Simulation summary

Calculations on an isolated sheet of cadmium bromide (uniaxial strain of +1% in the sheet plane, transverse to the shortest primitive vector) with r2SCAN meta-GGA yield an E_vac − E_VBM of 7.63 eV. Calculations on an isolated sheet of C3NH5Cl with HSEsol yield an E_vac − E_VBM of 7.51 eV. With HSE06 hybrid DFT, we obtain for an isolated sheet of ScSbSe3 (remark: doubtful) an E_vac − E_VBM of 6.60 eV. With LAK, we obtain for an isolated sheet of ScSb3Se4Te2 (uniaxial strain of +2% in the sheet plane, transverse to the shortest primitive vector) (remark: doubtful) an E_vac − E_VBM of 5.81 eV. Calculations on a sheet of AlSe (-2% biaxial strain in its plane) with HSE06@PBE yield an E_vac − E_VBM of 6.35 eV. With DFT-LDA, we obtain for an isolated sheet of indium(III) chloride (with the lattice vectors of InBr3) an E_vac − E_VBM of 8.40 eV. Calculations on an isolated sheet of CdSnSeTe (isotropic in-plane strain of -1%) with MS2 (remark: doubtful) yield an E_vac − E_VBM of 4.61 eV. With r2SCAN meta-GGA, we obtain for a sheet of ZnCl2 (+1.5% biaxial strain in its plane) an E_vac − E_VBM of 8.27 eV. Calculations on an isolated sheet of USbAsO6 with r2SCAN meta-GGA (remark: doubtful) yield an E_vac − E_VBM of 6.56 eV. With rMS-RPBEl, we obtain for an isolated sheet of PbFI (uniaxial strain of +1% in the sheet plane, transverse to the shortest primitive vector) an E_vac − E_VBM of 6.51 eV. Calculations on an isolated sheet of Sb4SSeTe4 with DFT (PBEsol) (remark: doubtful) yield an E_vac − E_VBM of 4.91 eV. Calculations on an isolated sheet of GeBi2Se4 with HSE12s (remark: doubtful) yield an E_vac − E_VBM of 5.14 eV. Calculations on a sheet of Ge2SeTe with r2SCAN meta-GGA (remark: doubtful) yield an E_vac − E_VBM of 4.08 eV. With SCAN+rVV10, we obtain for an isolated sheet of Sn4Se3Te (isotropic in-plane strain of +2.25%) an E_vac − E_VBM of 4.80 eV. With DFT (PBEsol), we obtain for an isolated sheet of CoCrS2Br2 an E_vac − E_VBM of 5.62 eV. With HSE12s, we obtain for an isolated sheet of Sn2SeTe (isotropic in-plane strain of +1%) an E_vac − E_VBM of 4.61 eV. Calculations on an isolated sheet of UNI with PBEsol+U yield an E_vac − E_VBM of 4.92 eV. Calculations on an isolated sheet of As2Sb2STe5 with HSE06 hybrid DFT yield an E_vac − E_VBM of 4.77 eV. With r2SCAN-L, we obtain for an isolated sheet of Zr2S3Se an E_vac − E_VBM of 6.26 eV. With DFT (PBEsol), we obtain for an isolated sheet of GaB3N2P2 (uniaxial strain of -2% in the sheet plane, transverse to the shortest primitive vector) an E_vac − E_VBM of 5.20 eV. Calculations on an isolated sheet of antimony trisulfide (ε = +1.6% along the shortest lattice translation, zero transverse strain) with DFT (PBEsol) yield an E_vac − E_VBM of 5.42 eV. Calculations on a sheet of BiSbTe3 (+4% uniaxial strain along a shortest lattice vector, other dimensions held) with HSEsol yield an E_vac − E_VBM of 5.57 eV. Calculations on a sheet of ScAlCl6 (+3% biaxial strain in its plane) with DFT-LDA yield an E_vac − E_VBM of 8.31 eV. Calculations on a sheet of GeBiSbS4 with HSE06 hybrid DFT (remark: doubtful) yield an E_vac − E_VBM of 6.46 eV. Calculations on an isolated sheet of copper(II) chloride (uniaxial strain of +2.4% in the sheet plane, transverse to the shortest primitive vector) with DFT (PBEsol) yield an E_vac − E_VBM of 6.41 eV. With WC, we obtain for an isolated sheet of cesium oxide an E_vac − E_VBM of 1.86 eV. With DFT (PBEsol), we obtain for an isolated sheet of SnMgSSe (isotropic in-plane strain of +0.75%) (remark: doubtful) an E_vac − E_VBM of 5.72 eV. With DFT (PBEsol), we obtain for an isolated sheet of Al2SeS (with the lattice vectors of Ga2SeS) an E_vac − E_VBM of 6.00 eV. With HSE06 hybrid DFT, we obtain for an isolated sheet of indium(III) bromide an E_vac − E_VBM of 8.19 eV. Calculations on a sheet of YI3 with PBEsol+SOC yield an E_vac − E_VBM of 5.61 eV. Calculations on an isolated sheet of Ge2Bi2Se5 (isotropic in-plane strain of -0.5%) with sX-LDA yield an E_vac − E_VBM of 6.04 eV. With r2SCAN meta-GGA, we obtain for a sheet of In3GaTe4 (+0.75% uniaxial strain along a shortest lattice vector) (remark: doubtful) an E_vac − E_VBM of 5.62 eV.